Computed values

DFT (r2SCAN) run on Mo2Ru3 [P3m1], at p = 4 GPa finished: computed energy gap = 0.0 eV
hybrid DFT (HSE06) run on AgCu4Sn [F-43m] (remark: doubtful: it includes the strain energy of another functional's geometry) finished: ΔHf = 0.0 eV per atom